Calculated properties

| Compound | Symmetry | Method | e-ph coupling parameter λ from the r²SCAN meta-GGA |
|---|---|---|---|
| LaBi2 | C2/m | linear response in r²SCAN | 0.46 |